Computed values

* amorphous Ga2O3, O vacancy (charge +1; the missing O was bonded to 4 Ga; nearest metals Ga at 1.8 Å, Ga at 2.2 Å, Ga at 2.2 Å, Ga at 2.3 Å and Ga at 3.4 Å): r²SCAN (remark: not checked against measurements; a learned potential made the glass; this form is never the stable one in HSE06) root-mean-square width of the entire electron spin resonance spectrum arising from indium, gallium and hydrogen hyperfine interactions 118.9 mT, standard deviation of the full EPR spectrum due to In, Ga and H hyperfine splittings excluding the largest-contributing nucleus 4.1 mT, spin PR (fraction of the ~180-atom supercell) 0.025
* amorphous Ga-Zn oxide (Ga:Zn = 1:1), O vacancy (charge +1; the missing O was bonded to 3 Ga; nearest metals Ga at 1.9 Å, Ga at 2.3 Å, Zn at 2.8 Å, Ga at 3.0 Å and Zn at 3.4 Å): LAK on r2SCAN geometries (remark: not checked against measurements; a learned potential made the glass; this form is never the stable one in HSE06) root-mean-square width of the entire electron spin resonance spectrum arising from indium, gallium and hydrogen hyperfine interactions 115.4 mT, standard deviation of the full EPR spectrum due to In, Ga and H hyperfine splittings excluding the largest-contributing nucleus 5.1 mT, spin PR (fraction of the ~160-atom supercell) 0.027
* low-density a-InGaZnO4 model with ρ = 5.24 g·cm⁻³, O vacancy (charge +1; the missing O was bonded to 1 In, 1 Ga and 1 Zn; nearest metals In at 1.8 Å, Zn at 2.1 Å, Ga at 2.8 Å, In at 3.0 Å and Ga at 3.3 Å): HSE06 on r2SCAN geometries (remark: not checked against measurements; a learned potential made the glass; this form is never the stable one in HSE06) root-mean-square width of the entire electron spin resonance spectrum arising from indium, gallium and hydrogen hyperfine interactions 539.4 mT, standard deviation of the full EPR spectrum due to In, Ga and H hyperfine splittings excluding the largest-contributing nucleus 9.3 mT, spin PR (fraction of the ~170-atom supercell) 0.024
* amorphous InGaZnO_x (In/Ga/Zn molar ratio 3/2/1), O vacancy (charge +1; the missing O was bonded to 3 In and 1 Ga; nearest metals Ga at 1.8 Å, In at 2.3 Å, In at 2.6 Å, In at 2.7 Å and In at 3.7 Å): HSE06 on r2SCAN geometries (remark: not checked against measurements; a learned potential made the glass; this form is never the stable one in HSE06) root-mean-square width of the entire electron spin resonance spectrum arising from indium, gallium and hydrogen hyperfine interactions 96.8 mT, standard deviation of the full EPR spectrum due to In, Ga and H hyperfine splittings excluding the largest-contributing nucleus 62.8 mT, spin PR (fraction of the ~170-atom supercell) 0.037
* amorphous indium gallium oxide with an atomic In:Ga ratio of 1:2, O vacancy (charge +1; the missing O was bonded to 2 In and 1 Ga; nearest metals Ga at 1.9 Å, In at 2.1 Å, In at 2.4 Å, Ga at 3.0 Å and Ga at 3.4 Å): HSE06 on r2SCAN geometries (remark: not checked against measurements; a learned potential made the glass; this form is never the stable one in HSE06) root-mean-square width of the entire electron spin resonance spectrum arising from indium, gallium and hydrogen hyperfine interactions 213.8 mT, standard deviation of the full EPR spectrum due to In, Ga and H hyperfine splittings excluding the largest-contributing nucleus 40.1 mT, spin PR (fraction of the ~180-atom supercell) 0.046
* amorphous InGaZnO_x (In/Ga/Zn molar ratio 1/2/1), O vacancy holding two H (charge +1; as H2; the missing O was bonded to 2 In, 1 Ga and 1 Zn; nearest metals Zn at 2.3 Å, In at 2.3 Å, In at 2.5 Å, Ga at 2.5 Å and In at 3.3 Å): r²SCAN (remark: not checked against measurements; a learned potential made the glass; this form is never the stable one in HSE06) root-mean-square width of the entire electron spin resonance spectrum arising from indium, gallium and hydrogen hyperfine interactions 150.8 mT, standard deviation of the full EPR spectrum due to In, Ga and H hyperfine splittings excluding the largest-contributing nucleus 44.6 mT, spin PR (fraction of the ~170-atom supercell) 0.073
* amorphous gallium zinc oxide with an atomic Ga:Zn ratio of 5:1, O vacancy (charge +1; the missing O was bonded to 2 Ga and 1 Zn; nearest metals Ga at 1.7 Å, Ga at 2.5 Å, Zn at 2.8 Å, Ga at 3.4 Å and Ga at 3.6 Å): r²SCAN (remark: not checked against measurements; a learned potential made the glass; it may ionize in a larger cell; this form is never the stable one in HSE06) root-mean-square width of the entire electron spin resonance spectrum arising from indium, gallium and hydrogen hyperfine interactions 71.9 mT, standard deviation of the full EPR spectrum due to In, Ga and H hyperfine splittings excluding the largest-contributing nucleus 31.1 mT, spin PR (fraction of the ~170-atom supercell) 0.064
* amorphous indium gallium oxide with an atomic In:Ga ratio of 1:1, O vacancy holding one H (charge 0; as H on metal; the missing O was bonded to 1 In and 2 Ga; nearest metals In at 1.6 Å, Ga at 2.0 Å, Ga at 2.7 Å, Ga at 3.5 Å and In at 3.7 Å): HSE06 on r2SCAN geometries (remark: not checked against measurements; a learned potential made the glass; this form is never the stable one in HSE06) root-mean-square width of the entire electron spin resonance spectrum arising from indium, gallium and hydrogen hyperfine interactions 518.1 mT, standard deviation of the full EPR spectrum due to In, Ga and H hyperfine splittings excluding the largest-contributing nucleus 9.3 mT, spin PR (fraction of the ~180-atom supercell) 0.025